Computed values

crystal  symmetry  case  method  remark  result
Ag2SnS2Te  #36  -  HSE06  -  calculated smallest direct gap 1.174 eV
In6GaP7  #1  Se_P defect (site 2 of 4), 1 out of 14  HSE06  doubtful: it includes the strain energy of another functional's geometry  substitution energy E_sub 0.67 eV
Rb6TaNbSe6Te2  Cm  -  PBEsol  -  hole effective mass (harmonic mean over directions) 1.142 m_0; E_mix (ref. Rb3NbSe3Te and Rb3TaSe3Te, both Cmc21) 0.004 meV/atom
MgPd2  Pnma  (100) surface, 10.9 Å film  PET-OMAD-S (machine-learned potential)  -  γ_surf 1.53 J m⁻²
LiTiNO  #59  neutral Li_Ti defect, 32-atom host supercell, chemical potentials taken from the elemental phases  MACE-MPA-0 (machine-learned potential)  -  energy of formation 5.40 eV
CaIrP  I41md  -  r2SCAN  -  unit cell dimension a 4.162 angstrom; lattice constant c 13.24 angstrom; mass density 7.624 g/cm3; average nearest-neighbour interatomic distance 2.517 angstrom; minimum interatomic distance 2.277 angstrom
Mo3Al4  #139  -  r2SCAN  -  electronic DOS in a window of about ±0.4 eV centered on the Fermi energy 0.634 states/eV per atom
La2Pd4Ga3Si  C222  neutral Si-on-Ga antisite (4-fold site), 30-atom cell, from the pure elements  HSE06  doubtful: it includes the strain energy of another functional's geometry  energy of formation -0.09 eV
titanite-type CaGe2O5  #15  K_Ca defect, 1 out of 4  PBEsol  -  substitution energy E_sub 5.31 eV
Sc2PdCu2  #139  (100) surface plane, 9.9 Å thin film  PET-OMat-S (machine-learned potential)  -  γ_surf 1.60 J m⁻²
HfTiNi2  -  (11-20) thin film, approximately 8 Å thick, indexed in the ordered unit cell, with Pt on the outermost Ni sites  optPBE-vdW  -  electronic DOS in a window of about ±0.2 eV centered on the Fermi energy 0.938 states/eV per atom
N2S3Cl2 (chlorothiodithiazyl chloride)  #4  two-dimensional (2D) nanosheet, 2L  TASK  doubtful  ionization potential 6.25 eV
In4Ga3Sb7  #146  neutral V_Sb defect (site 1 of 3), 28-atom supercell  r2SCAN  -  calculated electronic gap between occupied and empty levels 0.000 eV
InAl3N2P2  #156  Si_Al defect (site 2 of 3), 1 out of 12  PBEsol  -  substitution energy E_sub 2.02 eV
MgI2 (magnesium diiodide)  #156  two-dimensional (2D) nanosheet, layer number N = 1  HSE06+D3  -  cleavage energy Ecl 0.13 J m⁻²
Sr5Al5Sn  #187  neutral B_i defect, 44-atom supercell  HSE12s  -  electronic DOS in a window of about ±0.4 eV centered on the Fermi energy 0.292 states/eV per atom
TaAu  -  (101) thin film, slab thickness ca. 12 Å, Miller indices {111} referred to the underlying cubic lattice  HISS  -  electronic DOS in a window of about ±0.2 eV centered on the Fermi energy 0.495 states/eV per atom
keatite (SiO2)  P43212  S substituting for O (site 1 of 3), 1 in 24  r2SCAN  -  substitution energy E_sub 3.74 eV
MoVC2  -  (10-10) thin film, t ≈ 10 Å, outermost C atoms replaced with Si  HSE06  -  electronic DOS in a window of about ±0.2 eV centered on the Fermi energy 0.573 states/eV per atom
Sn2Se3 (tin sesquiselenide)  #167  (0001) surface plane, 9.7 Å thin film  PET-MAD-S 1.6 (machine-learned potential)  -  γ_surf 0.10 J m⁻²
Nb3S4  #176  N_S defect (6-fold site), 1 out of 16  BEEF-vdW  -  electronic DOS in a window of about ±0.4 eV centered on the Fermi energy 0.430 states/eV per atom
Ti2V2CN3  #166  (11-20) surface plane, 4.4 Å thin film  HSE06  -  vacuum work function 3.75 eV
NiCu3Al4  #65  -  r2SCAN  -  cell volume per atom 12.5 Å³ per atom
CdZn2O3  I-4m2  (100) surface, 6.6 Å film  r2SCAN+D4  -  γ_surf 1.16 J m⁻²
LuScS2Br2  Pmm2  sheet, 1 layer  HISS  -  calculated smallest direct gap 3.961 eV; hole effective mass (harmonic mean over directions) 0.457 m_0
CaO (calcia)  -  Br_O defect, 1 out of 16  r2SCAN+D3(BJ)-ATM  doubtful: the moment doesn't fit the electron count, so bands are partly filled on this k-mesh  total magnetic moment per cell 0.735 μ_B; largest on-site spin moment 0.022 μ_B
CaCu4As2  R-3m  -  HSE06  -  electronic DOS in a window of about ±0.4 eV centered on the Fermi energy 0.100 states/eV per atom
Nb3TeI7  P3m1  sheet, 1 layer  TM  doubtful  ionization potential 4.78 eV
YSc2  #164  -  HSE06  -  electronic DOS in a window of about ±0.4 eV centered on the Fermi energy 1.313 states/eV per atom
Sr2SnO4  P42/ncm  Bi substituting for Sn, 1 in 4  r2SCAN+rVV10  doubtful  total magnetic moment per cell 0.375 μ_B; largest on-site spin moment 0.070 μ_B
Ag3Cu  P-6m2  -  r2SCAN+D4  -  cell volume per atom 15.7 Å³ per atom
Y2MnGa3  #194  -  r2SCAN  -  electronic DOS in a window of about ±0.4 eV centered on the Fermi energy 0.547 states/eV per atom; spin polarization near EF 7.48 %; largest on-site spin moment 3.822 μ_B